Computed values

| formula | space group | system | functional | remark | result |
|---|---|---|---|---|---|
| ordered Nb0.25Ta0.75 | P42/mmc | on the lattice of NbW3 | GGA-PBEsol | - | density of states N(E) averaged over approximately E_F ± 0.2 eV 1.147 states/eV per atom |
| AuMnO2 (gold manganese oxide) | C2/m | - | WC | not the ground state | density of states N(E) averaged over approximately E_F ± 0.2 eV 0.131 states/eV per atom; spin polarization P close to the Fermi level 30.73 %; largest on-site spin moment 3.441 Bohr magnetons |
| PdAuSb2 (palladium gold antimonide) | P-3m1 | - | r2SCAN+SOC | - | density of states N(E) averaged over approximately E_F ± 0.2 eV 0.389 states/eV per atom; average v_F 7.465 10⁵ m/s |
| Nb2PdSi2 (niobium palladium silicide) | Immm | -0.75% uniaxial strain along [100] | HSE | - | density of states N(E) averaged over approximately E_F ± 0.2 eV 0.234 states/eV per atom; total energy per atom referenced to zero strain 0.715 meV per atom; longitudinal stress in uniaxial tension (+) or compression (−) -1.901 GPa |
| ScCo3B (scandium cobalt boride) | Pm-3m | - | DFT-LDA | - | density of states N(E) averaged over approximately E_F ± 0.2 eV 0.728 states/eV per atom; spin polarization P close to the Fermi level -17.83 %; largest on-site spin moment 0.302 Bohr magnetons |
| Pt3Al intermetallic | Pm-3m | -0.8% biaxial strain in the (110) plane | WC | - | density of states N(E) averaged over approximately E_F ± 0.2 eV 0.657 states/eV per atom; average v_F 3.873 10⁵ m/s |
| TaNbCu3Al3 | P4mm | +1.5% biaxial strain in the (001) plane | r²SCAN | - | density of states N(E) averaged over approximately E_F ± 0.2 eV 0.502 states/eV per atom; total energy per atom referenced to zero strain 4.233 meV per atom; mean biaxial stress (tension positive) 3.007 GPa |
| YSc3 intermetallic | P63/mmc | - | r²SCAN | - | density of states N(E) averaged over approximately E_F ± 0.2 eV 1.939 states/eV per atom |